Simulation summary

At the WC level, MnFePd₂ in P4/mmm (on the lattice of MnFeNi2) shows an electronic DOS in a window of about ±0.2 eV centered on the Fermi energy of 1.076 states/eV per atom, a mean Fermi speed of 3.150 10⁵ m/s, a spin polarization P close to the Fermi level of 36.74 % and a maximum site-projected spin moment of 2.407 Bohr magnetons.

According to PBE+D3(BJ), MoVS₃Te in P3m1 has an electronic DOS in a window of about ±0.2 eV centered on the Fermi energy of 0.416 states/eV per atom, a spin polarization P close to the Fermi level of -48.48 % and a maximum site-projected spin moment of 0.602 Bohr magnetons.

According to GGA-PBE, NbMoS₂Se₂ in P3m1 has an electronic DOS in a window of about ±0.2 eV centered on the Fermi energy of 0.470 states/eV per atom.

According to r²SCAN, lanthanum cobaltate in Imma (-3% biaxial strain in the (010) plane) has an electronic DOS in a window of about ±0.2 eV centered on the Fermi energy of 0.212 states/eV per atom, a spin polarization P close to the Fermi level of -14.71 % and a maximum site-projected spin moment of 1.412 Bohr magnetons.

According to PBE+D3(BJ), TiMoS₄ in P-6m2 (-0.75% uniaxial strain along [1-100]) (remark: doubtful: the average over energy may be far from the value at the Fermi level itself, and can even change the other way) has an electronic DOS in a window of about ±0.2 eV centered on the Fermi energy of 0.194 states/eV per atom.

According to PBEsol+SOC, BaMnS₃ in P6₃/mmc (spins ferromagnetic) (remark: doubtful) has an electronic DOS in a window of about ±0.2 eV centered on the Fermi energy of 0.182 states/eV per atom.

According to rSCAN, PdPtSi₂ in Pmn2₁ (+2% biaxial strain in the (001) plane) has an electronic DOS in a window of about ±0.2 eV centered on the Fermi energy of 0.233 states/eV per atom.

At the SCAN level, W₂Mo in Cmme shows an electronic DOS in a window of about ±0.2 eV centered on the Fermi energy of 0.465 states/eV per atom.

At the GGA-PBE level, NiAs-type PtSb shows an electronic DOS in a window of about ±0.2 eV centered on the Fermi energy of 0.486 states/eV per atom, a mean Fermi speed of 7.438 10⁵ m/s, a modulus of rigidity (Hill average) of 32.03 GPa, an E_VRH of 88.49 GPa, an elastic tensor component C11 of 163.1 GPa and an elastic tensor component C12 of 107.6 GPa.

At the RPBE level, Ge₂V₂Te₅ in P-3m1 (remark: doubtful) shows an electronic DOS in a window of about ±0.2 eV centered on the Fermi energy of 0.786 states/eV per atom.

At the rSCAN level, Hf2SSeTe2 in P3m1 shows an electronic DOS in a window of about ±0.2 eV centered on the Fermi energy of 0.123 states/eV per atom.

At the WC level, cubic double perovskite Ba₂CdOsO₆ (at 3 GPa) shows an electronic DOS in a window of about ±0.2 eV centered on the Fermi energy of 0.493 states/eV per atom, a spin polarization P close to the Fermi level of 88.64 % and a maximum site-projected spin moment of 1.147 Bohr magnetons.

According to GGA-PBEsol, NaMoO₂ in R-3m has an electronic DOS in a window of about ±0.2 eV centered on the Fermi energy of 0.261 states/eV per atom and a mean Fermi speed of 6.359 10⁵ m/s.

According to revPBE, B2 CoAl in Pm-3m (at 15 GPa) has an electronic DOS in a window of about ±0.2 eV centered on the Fermi energy of 0.391 states/eV per atom and a mean Fermi speed of 3.314 10⁵ m/s.

At the r²SCAN level, YAl2 in Fd-3m shows an electronic DOS in a window of about ±0.2 eV centered on the Fermi energy of 0.554 states/eV per atom and a melting point of 1842 K. In the lab, it shows a melting point of 1758 K.

According to GGA-PBE, PtPdNi₂Si₄ in Pm (-2.4% biaxial strain in the (010) plane) has an electronic DOS in a window of about ±0.2 eV centered on the Fermi energy of 0.325 states/eV per atom, an E(ε) − E(0) of 7.845 meV/atom and an average in-plane normal stress (+ tensile, − compressive) of -3.457 GPa.

At the GGA-PBE level, TaSbS5 in I4mm shows an electronic DOS in a window of about ±0.2 eV centered on the Fermi energy of 0.436 states/eV per atom.

According to PW91, TaInO2 in P-6m2 has an electronic DOS in a window of about ±0.2 eV centered on the Fermi energy of 0.345 states/eV per atom, a modulus of rigidity (Hill average) of 54.46 GPa, an E_VRH of 139.1 GPa, an elastic tensor component C11 of 277.1 GPa, an elastic tensor component C12 of 115.6 GPa and an elastic tensor component C13 of -4.40 GPa.

At the LAK level, TaW₂ in Fmmm shows an electronic DOS in a window of about ±0.2 eV centered on the Fermi energy of 0.455 states/eV per atom and a mean Fermi speed of 7.162 10⁵ m/s.

According to vdW-DF-cx, corundum-type dititanium trioxide in R-3c has an electronic DOS in a window of about ±0.2 eV centered on the Fermi energy of 0.550 states/eV per atom.

At the GGA-PBE level, PbSnO2S in P4/mmm (remark: doubtful) shows an electronic DOS in a window of about ±0.2 eV centered on the Fermi energy of 0.081 states/eV per atom.

At the GGA-PBE level, V₄Ag₅ in I4/mmm (on the lattice of V4Zn5) shows an electronic DOS in a window of about ±0.2 eV centered on the Fermi energy of 0.751 states/eV per atom.

According to LAK, Nb₂WMo₂ in R-3m (-2% biaxial strain in the (0001) plane) has an electronic DOS in a window of about ±0.2 eV centered on the Fermi energy of 0.477 states/eV per atom.

At the GGA-PBE level, Ru₄Ir in Cm shows an electronic DOS in a window of about ±0.2 eV centered on the Fermi energy of 0.785 states/eV per atom.

At the GGA-PBEsol level, CeLaCo2Si2 in P4mm (-1% biaxial strain in the (001) plane) shows an electronic DOS in a window of about ±0.2 eV centered on the Fermi energy of 1.306 states/eV per atom, a spin polarization P close to the Fermi level of 73.94 %, a maximum site-projected spin moment of 0.527 Bohr magnetons, an E(ε) − E(0) of 1.523 meV/atom and an average in-plane normal stress (+ tensile, − compressive) of -1.213 GPa.

According to r²SCAN, cobalt disilicide in P-3m1 (at 4 GPa) has an electronic DOS in a window of about ±0.2 eV centered on the Fermi energy of 0.486 states/eV per atom and a mean Fermi speed of 4.782 10⁵ m/s.

At the r²SCAN level, Co₄HfZrSi₄ in C2/m (+1% biaxial strain in the (010) plane) shows an electronic DOS in a window of about ±0.2 eV centered on the Fermi energy of 0.431 states/eV per atom, an E(ε) − E(0) of 3.105 meV/atom and an average in-plane normal stress (+ tensile, − compressive) of 3.702 GPa.

According to optB88-vdW, MoP in P-6m2 (+1.2% biaxial strain in the (0001) plane) has an electronic DOS in a window of about ±0.2 eV centered on the Fermi energy of 0.446 states/eV per atom, a mean Fermi speed of 5.539 10⁵ m/s and an average in-plane normal stress (+ tensile, − compressive) of 4.064 GPa.

At the GGA-PBE level, HfZr₄C₂N₃ in Cm (-0.8% biaxial strain in the (001) plane) shows an electronic DOS in a window of about ±0.2 eV centered on the Fermi energy of 0.249 states/eV per atom, an E(ε) − E(0) of 2.676 meV/atom and an average in-plane normal stress (+ tensile, − compressive) of -4.407 GPa.

According to LDA, delta-AuSn in P63/mmc has an electronic DOS in a window of about ±0.2 eV centered on the Fermi energy of 0.330 states/eV per atom and a mean Fermi speed of 11.37 10⁵ m/s.

According to GGA-PBE, Mo₂Fe₂NiSi₄ in P3m1 has an electronic DOS in a window of about ±0.2 eV centered on the Fermi energy of 0.825 states/eV per atom.

At the GGA-PBEsol level, La₈Te in P-62m (+4.5% shear strain between [11-20] and [1-100]) shows an electronic DOS in a window of about ±0.2 eV centered on the Fermi energy of 1.481 states/eV per atom, an E(ε) − E(0) of 2.701 meV/atom and a shear stress of 0.563 GPa.